DFT results

Li3NbS4 (lithium niobium sulfide) [#215] | HSEsol | calculated band gap: 3.76 eV
K-Au-Bi compound K3Au3Bi2 [#187] | PBE+rVV10L (remark: doubtful: it includes the strain energy of another functional's geometry) | formation energy: -0.03 eV per atom
SrPbTiSnO6 [#99], constrained to the BaSrTiSnO6 lattice | HSE06 | calculated smallest direct gap: 3.963 eV
Pd2Pt2GeSi3 [Pm], on the lattice of Pd2Ni2GeSi3 | PBE | calculated band gap: 0.00 eV
Ge2SiC [#8], under uniaxial strain of +1.5% in the [001] direction | r2SCAN | lattice constant a: 11.62 Å | lattice constant b: 3.554 Å | lattice constant c: 6.363 Å | density: 4.748 g/cm³ | mean distance to the nearest neighbour: 2.078 Å | shortest distance from Si to its first shell of neighbours: 1.931 Å
SrAg2ZrS4 (strontium silver zirconium sulfide) [#35] | HSE06 | calculated band gap: 1.97 eV
BaCr2Fe2O7 (barium chromium iron oxide) [#155] | r2SCAN | largest spin moment on one atom: 3.870 μB
Li-Co-Zn-In compound Li4CoZnIn2 [#160] | PBEsol | density: 5.214 g/cm³ | mean distance to the nearest neighbour: 2.639 Å | lattice constant a: 4.401 Å | lattice constant c: 21.75 Å | mean distance from the Zn site to its 14 nearest neighbours: 2.907 Å
TaVSe5 [I4mm], at 1.5 GPa | PBEsol | density of states within about 0.2 eV of the Fermi level: 0.641 states/eV per atom
Sc2TaNbO8 (scandium tantalum niobium oxide) [#3] | MACE-MPA-0+D3(BJ) (machine-learned potential) (remark: without LO-TO splitting) | highest zone-center phonon: 806 cm⁻¹
LuAgNi6O8 (lutetium silver nickel oxide) [#148] | PBE+U | formation energy: -1.24 eV per atom
Y3GeF5 [#189] | optB88-vdW (remark: doubtful: it includes the strain energy of another functional's geometry) | formation energy: -3.39 eV per atom